- Eu₂RuRh₄B₄ (space group Fmmm): r2SCAN density 9.33 g cm⁻³, E_compound − E_competing phases 3 meV atom⁻¹, cohesive energy (E_coh) 5.85 eV atom⁻¹, density of states at the Fermi level 0.63 per eV per atom
- PdPtTe₄ (space group P3̄m1): r2SCAN magnetization M 0.00 Bohr magnetons per atom
- palladium trichloride (PdCl₃) (space group R3̄c): r²SCAN+rVV10 largest atomic magnetic moment 0.75 μ_B, magnetisation μ0M 0.00 T, energy change from FM to the most stable non-FM ordering -26 meV per magnetic atom
- Pb₃S₂I₂ (space group C2/m): HSE06 calculated minimum direct band gap 1.96 eV
- Mn₂Se₂S (space group Fddd): r2SCAN largest atomic magnetic moment 4.01 μ_B, magnetisation μ0M 0.92 T, abs(P(EF)) 100 %, energy change from FM to the most stable non-FM ordering 9 meV per magnetic atom
- K3LiSiO4 (space group C2): r2SCAN magnetization M 0.00 Bohr magnetons per atom
- Cu₂(CO₃)Br₂ (space group C2): r²SCAN+rVV10 largest atomic magnetic moment 0.58 μ_B, magnetisation μ0M 0.00 T, energy change from FM to the most stable non-FM ordering -18 meV per magnetic atom
- Li₅AuI₆ (space group P3m1): HSE06 calculated minimum direct band gap 2.39 eV
- Ra₂Ba₂SbI₅ (space group Immm): r²SCAN+rVV10 density 5.01 g cm⁻³, cohesive energy (E_coh) 3.65 eV atom⁻¹
- ScFeB4 (space group Cmmm), no spin: PBE ΔEf -0.67 eV atom⁻¹
- NaCuF4 (space group C2/m): HSE06 calculated minimum direct band gap 4.09 eV
- AgGaI₄ (space group I4̄): a learned potential, Reuss's bound at 300 K, on a structure that the potential relaxed and DFT didn't Reuss bulk modulus at 300 K from a machine-learning interatomic potential 10.2 GPa